## PtIr₂Cu [P4/mmm]
PBEsol+SOC results
remark: doubtful
DOS near E_F (about ±0.2 eV): 1.139 states/eV per atom
average Fermi velocity: 3.235 10⁵ m/s

## Zr₂TiZn [P4₂/mmc]
HSE06 hybrid DFT results
remark: doubtful: it includes the strain energy of another functional's geometry
formation enthalpy: -0.02 eV atom⁻¹